DFT results

crystal  symmetry  method  remark  surface energy [J m⁻²]
Cu8S12Sn3Ti(1 2 -1)  P1  r²SCAN  may be polar  0.41
AgHg2InSe4(1 0 1)  I-42m  r²SCAN  perhaps lowered by a distortion  0.23
Al3Ti2Zn(0 1 0)  Cmmm  r²SCAN  -  1.85
Al24RuTi7(0 0 1)  P4/mmm  r²SCAN  -  1.84